First-principles data

According to PBE+D3(BJ), Bi substituting for Sn (next to 1 Ge and 3 Si) in Sn2GeSi [R3m] (1 in 14) (remark: doubtful: it includes the strain energy of another functional's geometry) has an energy of substitution of 0.73 eV. According to TPSS, Te substituting for Sb in Na9Sb2P [C2/m] (1 in 4) (remark: doubtful: it includes the strain energy of another functional's geometry) has an energy of substitution of -0.35 eV. At the PET-MAD-S 1.6 (machine-learned potential) level, W(Zr) (site 1 of 2) in ordered Hf₀.₂₅Zr₀.₅Ti₀.₂₅Si [Pm, No. 6] (1 in every 8 substituted) shows an energy of substitution of 2.06 eV. At the PET-MAD-S 1.6 (machine-learned potential) level, Si(Al) in L21 AlRu₂Ti (1 in every 8 substituted) shows an energy of substitution of -0.66 eV. According to r2SCAN+SOC, As(Si) (next to 2 Si, 4 Ti and 2 Zr) in ordered Zr₀.₂₅Ti₀.₇₅Si₂ [Amm2, No. 38] (1 in every 24 substituted) (remark: doubtful: it includes the strain energy of another functional's geometry) has an energy of substitution of 0.30 eV. According to MACE-MPA-0 (machine-learned potential), Sr(Ba) in barium manganese arsenide [I4/mmm, No. 139] (1 in every 5 substituted) has an energy of substitution of 0.01 eV. At the MACE-MPA-0 (machine-learned potential) level, O(N) (next to 1 Hf and 5 Ti) in CHfNTi [P4mm, No. 99] (1 in every 8 substituted) shows an energy of substitution of -1.93 eV. According to rev-vdW-DF2, I(Te) (site 2 of 3) in ordered W₀.₅Mo₀.₅Se₀.₅Te₁.₅ [P3m1, No. 156] (1 in every 12 substituted) has an energy of substitution of 0.67 eV. At the DFT (PBEsol) level, Cd substituting for Pd in Pd2Si [I4/mmm] (under +1.5% of biaxial strain in the (001) plane, 1 in 16) shows an energy of substitution of 2.07 eV. According to DFT (PBEsol), Cd(Au) (next to 4 Ag and 8 Cu) in Ag₃Au₂Cu₃ [P4mm, No. 99] (1 in every 8 substituted) has an energy of substitution of 0.25 eV. According to r2SCAN+D3(BJ)-ATM, Cl(Te) (site 2 of 2) in ordered Cd₀.₄Zn₀.₆S₀.₆Te₀.₄ [R3m, No. 160] (1 in every 8 substituted) (remark: doubtful) has an energy of substitution of 0.47 eV. At the DFT (PBEsol) level, Cl(N) in CN₂NbW₂ [P6̄m2, No. 187] (1 in every 8 substituted) (remark: doubtful) shows an energy of substitution of 5.46 eV. According to MACE-MPA-0 (machine-learned potential), Sn(Sb) in CaSb₂Zn₂ [P3̄m1, No. 164] (1 in every 12 substituted) has an energy of substitution of 0.77 eV. According to r2SCAN meta-GGA, Al substituting for Si (site 1 of 2) in 4H-SiC [P63mc] (1 in 16) has an energy of substitution of 1.70 eV. According to DFT (PBEsol), As(O) (site 4 of 4) in ordered Mg₀.₈₇₅Zn₀.₁₂₅O [P2/m, No. 10] (1 in every 16 substituted) has an energy of substitution of 10.24 eV. At the optB88-vdW level, Sn substituting for Al in YInScAlO6 [R3] (1 in 4) (remark: doubtful: it includes the strain energy of another functional's geometry) shows an energy of substitution of 6.08 eV. According to DFT (PBE), Cu substituting for Ag in AgIn [P-6m2] (1 in 18) has an energy of substitution of 0.32 eV. At the r2SCAN+D3(BJ)-ATM level, Br(Se) in ordered InSe₀.₂₅S₀.₇₅ [Pm, No. 6] (1 in every 4 substituted) shows an energy of substitution of 0.40 eV. At the MACE-MPA-0 (machine-learned potential) level, Nb(Mo) in WC-type molybdenum monocarbide (1 in every 18 substituted) shows an energy of substitution of -0.35 eV. At the MACE-MPA-0 (machine-learned potential) level, W(Nb) in niobium iron antimonide half-Heusler (1 in every 8 substituted) shows an energy of substitution of 1.84 eV. According to r2SCAN meta-GGA, Cl(O) (site 1 of 3) in ordered Ba₀.₅Sr₀.₅TaO₃ [P4/mmm, No. 123] (1 in every 24 substituted) has an energy of substitution of 5.28 eV. According to r2SCAN meta-GGA, P(S) in ordered SnS₁.₅Te₀.₅ [R3̄m, No. 166] (1 in every 12 substituted) (remark: doubtful: it includes the strain energy of another functional's geometry) has an energy of substitution of 1.96 eV. At the DFT (PBEsol) level, Si substituting for Sb in Al4PAs2Sb [R3m] (1 in 4) shows an energy of substitution of 0.52 eV. According to MACE-MPA-0 (machine-learned potential), Al substituting for Si (next to 1 Ge and 3 Si) in GeSi7 [P-43m] (1 in 28) has an energy of substitution of 0.39 eV.